Calculated properties

Calculations on F on O's site next to Zr on Y's site in cubic Y2O3 (Ia-3) (charge +1, spin 1/2, on the Y site with 6 O at a mean 2.28 Å, about C1 symmetry, nucleus: Y with 6 O at 2.24 to 2.33 Å, 3.62 Å from the atom with the most spin) with r2SCAN on HSE06 geometries (remark: hardly checked against measurements for such a metal; the isotropic part lacks core polarization) yield an A_iso(⁸⁹Y) of -0.56 MHz and an axial component b of the ⁸⁹Y hyperfine tensor (where A∥ = a + 2b) of -1.59 MHz.